Calculated properties

U2ScB6C3 (space group P6/mmm)
functional: r²SCAN
DOS at EF with SOC: 0.40 per eV per atom

AcNiSn2 (space group Cmcm)
functional: r²SCAN
DOS at EF with SOC: 0.45 per eV per atom

Ni6RhPt3 (space group P21/m)
functional: r²SCAN
DOS at EF with SOC: 1.04 per eV per atom
atomisation energy per atom including spin-orbit effects: 4.85 eV/atom

RhPdBi (space group P4/nmm)
functional: r²SCAN
DOS at EF with SOC: 0.28 per eV per atom

Na2Sc2Bi2O (space group I4/mmm)
functional: r²SCAN
DOS at EF with SOC: 0.08 per eV per atom

CaYPt10 (space group Pmmm)
functional: r²SCAN
DOS at EF with SOC: 0.66 per eV per atom
atomisation energy per atom including spin-orbit effects: 5.45 eV/atom

Ca2Pd3Pt (space group R-3m)
functional: r²SCAN
DOS at EF with SOC: 0.60 per eV per atom

IrCu4Zn (space group Cmmm)
functional: r²SCAN
DOS at EF with SOC: 0.38 per eV per atom
atomisation energy per atom including spin-orbit effects: 3.94 eV/atom